Computed values

## a single W adatom on Al(111) under 3% of biaxial tension
transition-state theory on PBEsol results
remark: not checked against measurements; functionals disagree on its spin; the prefactor is assumed, and may be tenfold off
hopping rate per path in the easiest direction at 25 °C: 1.5 s⁻¹
hopping rate per path in the easiest direction at 100 °C: 650 s⁻¹
hopping rate per path in the easiest direction at 250 °C: 710000 s⁻¹
hopping rate per path in the easiest direction at 400 °C: 3.6e+07 s⁻¹

## aqueous conversion of [Ge(C3H2O4)2(OH)(H2O)]⁻ (octahedral, singlet, ligand bound by 4 carboxyl O) to [Ge(C3H2O4)2(OH)]⁻ (trigonal bipyramidal, singlet, ligand bound by 4 carboxyl O), balanced by liquid water; ligand, in any protonation state: malonate
r2SCAN-D4/SMD//B3LYP-D4 with no outer waters results
remark: not checked against measurements
standard Gibbs free energy change at 25 °C: 9.2 kJ mol⁻¹

## Zn on Ti's site in amorphous Ti47N33O20, mean over sites
RPBE on r2SCAN geometries results
remark: not checked against measurements; a learned potential made the glass
formation energy of the substitutional atom, bulk Zn and Ti references: 3.31 eV

## a-Ga-Zn-O (cation ratio Ga:Zn = 2:1), O atom (bonded to 3 Ga and 1 Zn; to 2 Ga and 1 Zn without the defect; 3.06 Å from the defect) at an O vacancy with one H 3.0 Å away (charge -1; as H on metal; the missing O was bonded to 2 Ga and 2 Zn; the metals nearest to the vacant site are Ga at 1.1 Å, Ga at 1.7 Å, Zn at 2.5 Å, Ga at 3.2 Å and Zn at 3.4 Å)
LAK on r2SCAN geometries results
remark: such values missed their lab check; a learned potential made the glass; metals trap two of the electrons; includes a lasting rearrangement of the glass
oxygen-17 quadrupolar coupling C_Q: -2.41 MHz

## C [Fd3̄m], Au_C, charge +1, spin 1, about C3v symmetry, nucleus: C with 3 C at 1.50 Å and 1 Au at 1.90 Å, 1.9 Å from the atom with the most spin
r2SCAN on HSE06 geometries results
Voronoi spin population of the atom: -0.002 electrons

## formation of C₂H₅* and I* from CH₃CH₂I* on the Rh(111) slab with EtCp preadsorbed at a surface density of 1.9 nm⁻², slab area 1.57 × 10⁻¹⁴ cm² per cell
harmonic transition-state theory on optB88-vdW//rev-vdW-DF2 results
remark: the same calculation in rev-vdW-DF2 missed its lab check on clean surfaces' barriers; any barrier to entering the layer is left out
log10 of the reactive sticking probability at 300 °C, assuming no blocking by the layer: 0.0

## h-BN [P6₃/mmc], v_B, at the measured lattice, charge 0, spin 1/2, about C2v symmetry, nucleus: B with 3 N at 1.40 to 1.45 Å, 1.4 Å from the atom with the most spin, mean of 2 alike
HSE06 results
remark: may be spin-contaminated; in a test radical the isotropic part was over 25% off the all-electron value
¹¹B Fermi contact term A_iso: -9.59 MHz
axial part b of the boron-11 hyperfine tensor (where A∥ = a + 2b): 7.19 MHz

## the reaction W((CH3)3CN)2(N(CH3)2)2(g) + CH3CH2OH(g) → W(s) + 2 CH3NCH2(g) + CH3CHO(g) + 2 CH3CN(g) + 4 CH4(g)
ωB97M-V with measured sublimation enthalpies results
remark: this method missed its lab check
enthalpy change of the reaction at 298 K: 2.30 eV

## Al(CH₃)₃Cl on Al/Ru-terminated RuAl(110)
rev-vdW-DF2 results
remark: some starts fell apart, so it may be short-lived
adsorbate net charge from Bader charge analysis: -0.57 e
change in work function due to adsorption of one adsorbate per 1.01 nm²: -0.21 eV
largest harmonic frequency of the adsorbed species: 3048 1/cm

## BAs [F-43m], in tension along [210], other stresses relaxed
r2SCAN results
elastic strain energy per atom under a tensile strain of 1%: 1.3 meV/atom
elastic strain energy per atom under a tensile strain of 2.5%: 7.7 meV/atom
elastic strain energy per atom under a tensile strain of 5%: 29.5 meV/atom
elastic strain energy per atom under a tensile strain of 7.5%: 63.8 meV/atom
elastic strain energy per atom under a tensile strain of 10%: 108.8 meV/atom
elastic strain energy per atom under a tensile strain of 12.5%: 162.7 meV/atom

## hydroxylated monoclinic HfO2(-111), with 2.3 terminal OH and 2.3 bridging OH per nm², band of the C-H stretch of CH3 bonded to C (the higher in wavenumber of 2 such; one mode per cell) at the reacting site after the step O-H* + AlEt3 → O-AlEt2* + C2H6, 1.3 nm² cell
rev-vdW-DF2 results
remark: such values missed their lab check in r2SCAN+rVV10; the product may have lower forms
harm. freq.: 2946 1/cm

## an isolated pair of neutral Ta and Pb atoms, lowest electronic state found, classical scattering by the repulsive part of the potential, Ta striking Pb at rest, by laboratory energy
scalar-relativistic r2SCAN results
remark: not checked against measurements
nuclear stopping cross-section εn at an incident energy of 187 eV: 555 eV Å²
nuclear stopping cross-section εn at an incident energy of 562 eV: 1090 eV Å²
nuclear stopping cross-section εn at an incident energy of 1873 eV: 2130 eV Å²
nuclear stopping cross-section εn at an incident energy of 5620 eV: 3720 eV Å²

## N on O's site with added H near the interface of amorphous Al2O3 on amorphous In3GaZn2O8, 0.1 Å into the amorphous In3GaZn2O8 from interface 1
HISS results
remark: one site in one model; includes a wider rearrangement of the stack; its depth differs with its charge; the passivant doesn't stay bonded at the defect; an unsure charge correction; not checked against measurements
hydrogen binding energy (positive when bound, relative to the free atom) for EF at the top of the valence band of amorphous In₃GaZn₂O₈: 5.22 eV

## otherwise clean GaN(101̄0) surface, reaction SiH2Cl2(g) + NH2* → NH(SiH2Cl)* + HCl(g) (exchange with a surface group; the two bonds swap partners) at a surface Ga atom, with an H-terminated N neighbour, 1.32 nm² supercell
r2SCAN+rVV10 results
remark: not checked against measurements
adsorption energy prior to reaction, negative for binding: -1.13 eV
reaction energy from separated reactants to separated products: -0.43 eV
pre-desorption reaction energy, from separated reactants to adsorbed products: -0.75 eV
energy of desorption of the gaseous product: 0.32 eV

## VN [P-6m2], interstitial Rh
PBEsol on r2SCAN geometries results
remark: not checked against measurements
E_sol(Rh) vs. bulk Rh: 12.48 eV

## unfunctionalized (101̄0) face of ZnO in the wurtzite structure, Cl atom (in Cl3Si; bonded to Si, and to Zn of the surface) of the adsorbed product of the step SiCl3* → SiCl2* + Cl* (earlier: Si2Cl6 dissociates at its bond to SiCl3; SiCl3 = trichlorosilyl), surface coverage 0.75 nm⁻²
PBEsol ΔSCF on r2SCAN+rVV10 geometries results
remark: its lab check passed, but had no case like this; the product may have lower forms
BE(Cl 2p3/2) relative to E_vac of the surface prior to adsorption (single-line experimental calibration): 204.63 eV

## O₃ adsorbed on hydroxyl-terminated MgO(111) with 13.1 bridging OH groups per nm², intact molecule, surface coverage 1.09 nm^-2
r2SCAN+rVV10 results
remark: the gap nearly closes, so it's sensitive to the cell and method
Q_Bader(adsorbate), net: -0.45 e
adsorption-induced change in vacuum level, ΔE_vac: 1.68 eV
absolute Hirshfeld spin moment of the adsorbate: 0.47 μB

## gas-phase ligand exchange Al(CH3CH(CH3)O)(CH3)2 + SiCl(CH3)3 → Al(CH3)2Cl + Si(CH3)3(OCH(CH3)2)
ωB97M-V//ωB97X-D3(BJ) results
remark: not checked against measurements
molar reaction enthalpy ΔrH at T = 298 K: -23.1 kJ mol⁻¹
ΔGr at 1 bar and 100 °C: -20.4 kJ mol⁻¹
ΔGr at 1 bar and 200 °C: -19.7 kJ mol⁻¹
ΔGr at 1 bar and 300 °C: -19.0 kJ mol⁻¹
ΔGr at 1 bar and 400 °C: -18.3 kJ mol⁻¹

## atomic H adsorbed on Ru/Si-terminated CsCl-type RuSi(110) precovered with 12.3 H per nm², slab area 0.97 × 10⁻¹⁴ cm² per cell
rev-vdW-DF2 results
adsorbate net charge from Bader charge analysis: -0.16 e
adsorption-induced work function shift Δφ: -0.10 eV
largest harmonic frequency of the adsorbed species: 1867 1/cm

## argutite (GeO₂), Cr_Ge, charge -1, spin 3/2, about D2h symmetry, nucleus: O with 3 Ge at 1.87 to 1.92 Å, 3.94 Å from the atom with the most spin, mean of 8 alike
r2SCAN on HSE06 geometries results
¹⁷O quadrupolar coupling constant CQ: 7.82 MHz
Voronoi spin population of the atom: 0.001 electrons

## amorphous Ga2O3, O atom (bonded to 3 Ga; 3.61 Å from the defect) at an O vacancy holding one H (charge +1; as H on metal; the missing O was bonded to 3 Ga; nearest metals Ga at 1.9 Å, Ga at 2.2 Å, Ga at 2.6 Å, Ga at 2.7 Å and Ga at 2.9 Å)
HSE06 on r2SCAN geometries results
remark: such values missed their lab check; a learned potential made the glass
oxygen-17 quadrupolar coupling C_Q: 4.89 MHz

## interstitial Na near the interface of HfO2/SiO2 on Si(001) (model 2), 2.8 Å into the amorphous SiO2 from interface 3, the second interface of SiO2 with HfO2, bonded to 2 O at charge +1
HSE06 results
remark: one site in one model
total spin magnetization in charge state +1: 0.00 μB
d(Na–O), shortest bond of the Na atom, q = +1: 2.431 Å
atomic charge of Na in the intrinsic atomic orbital basis, charge state +1: 0.87 e

## a (111) superlattice of perovskite CaTiO3 and CaZrO3, 1 and 1 cation planes in turn, stress-free
PBEsol results
remark: not checked against measurements
energy of formation from the perovskites, 0.5 CaTiO₃ + 0.5 CaZrO₃: 61.0 meV per formula unit

## tetragonal MoSi₂(110) (Mo/Si-terminated) with N in a subsurface interstitial site, 3 N adatoms per cell (5.6 nm⁻²), the most weakly bound one moved to its preferred subsurface site no deeper than 2.15 Å while the rest remain adsorbed
rev-vdW-DF2 results
remark: metastable, as a structure with another adatom moved lies lower
Δz of N from the topmost clean-surface atoms (positive outward): -0.08 Å
nearest-neighbor N–Si distance: 1.79 Å
nearest-neighbor N–Mo distance: 2.18 Å
distance between N and its nearest N neighbour in the adsorbed layer: 2.61 Å
partial charge on N from Bader analysis: -1.89 e